DFT results

With r2SCAN+D3(BJ), we obtain for indium sulfide in R-3m, no. 166 an absorption edge at α = 10 μm⁻¹ of 2.863 eV, a reflectance R at λ = 589 nm of 23.27 %, a real refractive index (589 nm) of 2.857, an optical constant k at λ = 589 nm of 0.132, a real refractive index (193 nm) of 2.074 and an optical constant k at λ = 193 nm of 1.718. Experiment gives In2S3 (γ, P-3m1) a refractive index of 2.84 (300 K, Sb-doped).
Calculations on TaCo2Al5 in I4/mmm with TPSS yield a computed energy band gap of 0.00 eV.
With SevenNet-0 (machine-learned potential), we obtain for La3Au2Sn4 in C2/m a cell volume per atom of 28.3 A^3/atom.
Calculations on GeRb2Sb2 in Ibam, no. 72 (same cell size and shape as Rb2SnSb2) with rVV10 yield a computed direct gap Eg,dir of 0.444 eV.
Calculations on C8H18N2Te4 in C2/m, no. 12 (-1.5% isotropic strain within the (100) plane) with rVV10 yield a CBM effective mass of 1.29 m0.
Calculations on Hf2VS2Se4 in Cm (+2% biaxial strain in the (001) plane, other dimensions held) with rev-vdW-DF2 yield a total magnetic moment per atom of 0.13 Bohr magnetons per atom.
With optB88-vdW, we obtain for bismuth sulfide in Pccn, no. 56 (+0.8% isotropic strain within the (001) plane) a computed energy band gap of 1.59 eV. Measurements on unstrained Bi2S3 (Pnma) find a band gap of 1.3 eV (direct).
With BEEF-vdW, we obtain for copper zinc silicon selenide in Pmn2_1, no. 31 a median optical transition energy E_med of 4.548 eV.
With r2SCAN+rVV10, we obtain for CuS2Se2W in P-3m1, no. 164 a computed energy band gap of 0.00 eV.
Calculations on Fe5Ge2 in Ibam with PBEsol yield a computed energy band gap of 0.00 eV.
With MACE-MPA-0 (machine-learned potential), we obtain for CoCu2Pt2 in P-3m1, no. 164 a formation energy from the elements of -0.07 eV atom⁻¹.
Calculations on CaPt4Sb4Sr in P4mm, no. 99 (+1.5% isotropic strain within the (001) plane) with PBEsol (remark: doubtful) yield a density of states within about 0.2 eV of the Fermi energy of 0.507 states/eV per atom and an E_strain of 2.589 meV atom⁻¹.